DFT results

Crystal, Case, Functional, Remark, Result
aqueous cleavage of the Hf-O bond of Hf(OH)3-OTi(OH)3 (a cluster model of doped or mixed HfO2) by water, "+3 explicit H2O, pure H2O, hydrolysis", ωB97M-V/SMD//B3LYP-D4, "this method missed its lab check; the metal has fewer neighbors than in many solids, so may react far more easily than its film; the metal may hold too few waters; ωB97M-V's barriers on metals are below measured ones; forms with a further bridge, which can be much lower, were left out", ΔE‡_elec(gas) contribution to ΔG‡ (25 °C) 69.1 kJ/mol; implicit-solvent correction to the activation free energy at 25 °C 4.1 kJ/mol; vibrational zero-point term in the activation Gibbs energy at T = 25 °C -1.4 kJ/mol; thermal contribution to the activation enthalpy (excluding zero-point energy) at 25 °C -4.9 kJ/mol; contribution of the entropy of activation to ΔG‡ at 25 °C (−TΔS‡) 9.5 kJ/mol
Mn substituting for Cu at the (211) twin boundary in θ-CuAl2, solute coverage of 2.71 nm⁻², r2SCAN + Landauer transport, this method missed its lab check on pure metals' clean boundaries; may include another fault beside the boundary; what a magnetic solute adds depends strongly on the functional; the functionals differ on the solute's moment; may not be converged, excess specific resistance relative to the clean boundary 0.173 fΩ m²; areal resistance 1.09 fΩ m²; R̄ 50.8 %; Landauer–Büttiker conductance per unit area 0.4679 ×10¹⁵ S/m²
otherwise clean Ge(001)-2×1, "reaction H* + H* → H2(g) (recombinative desorption) at the two atoms of one dimer (Ge-H and Ge-H), 2.56 nm² cell", HSE06-D3(BJ)//r2SCAN+rVV10, r2SCAN+rVV10 missed its lab check on barriers; a higher saddle may lie on the way; other bonds change too; the surface rearranged as it relaxed, ΔE‡ 1.98 eV; activation energy of the reverse reaction starting from the adsorbed products 0.88 eV
peroxo defect of charge +2 arising from hole self-trapping in noncrystalline Ga-Zn oxide (Ga:Zn molar ratio 1:5), "location: within a few Å of O (VBM site), original bonds: Zn 1.89 Å, Zn 1.90 Å, Zn 1.92 Å, Fermi level: CBM, reference: defect-free film", HISS, "a learned potential made the glass; not checked against measurements, and a related check on crystals missed; one site in one model", formation energy of the defect in the +2 charge state 4.70 eV
amorphous MoO3 with 4.1 OH per nm² (a model of molybdenum's native oxide), "MoCl5 adsorbed on a full inhibitor layer of butanethiol (bound by BuSH + OH* → C4H9S* + H2O; 4.1 per nm²), less one molecule per cell,, 1.46 nm² cell, gas at 10 Pa", transition-state theory on r2SCAN+rVV10, not checked against measurements; one patch of a glass that a learned potential made; with estimated vibrations, "log10 of the equilibrium fractional coverage by the intact molecule at 400 °C, ignoring reactions -7.8"
amorphous In-Ga-Zn oxide (In:Ga:Zn = 10:1:1), "O atom (bonded to 2 In and 1 Ga; 1.96 Å from the defect) at interstitial H (charge -1; as a hydroxyl; nearest metals In at 2.6 Å, Ga at 2.7 Å, In at 2.7 Å, In at 3.1 Å and Zn at 3.2 Å)", HSE06 on r2SCAN geometries, "such values missed their lab check; a learned potential made the glass; metals trap two of the electrons, and in HSE06 such forms are almost never as stable as charge +1; includes a lasting rearrangement of the glass", C_Q(¹⁷O) 3.69 MHz
"hydroxylated α-Al2O3(0001), with 15.3 bridging OH per nm²", "reaction O-H* + AlMe2(OiPr) → O-AlMe2* + iPrOH (first ligand exchange), slab area 1.37 nm² per cell", RPBE//r2SCAN+rVV10, not checked against measurements, E_ads before reaction (negative = bound) -0.58 eV; overall reaction energy ΔE (isolated reactants → isolated products) -0.03 eV; reaction energy from separated reactants to separated products at the most favorable site found -0.31 eV; reaction energy from isolated reactants to adsorbed products (before desorption) -0.32 eV; desorption energy of the gas-phase product 0.29 eV
reaction 4/3 IrAl(s) + IrCp(CO)2(g) → 2/3 Al2O3(s) + 7/3 Ir(s) + 23/4 C(s) + 5/4 CH4(g), -, rev-vdW-DF2, "this method missed its lab check, putting depositions too far uphill", "electronic reaction energy ΔE_r -8.05 eV; ΔG_rxn (200 °C, each gas at 1 bar) -7.51 eV; ΔG_rxn (300 °C, each gas at 1 bar) -7.39 eV; ΔG_rxn (400 °C, each gas at 1 bar) -7.27 eV"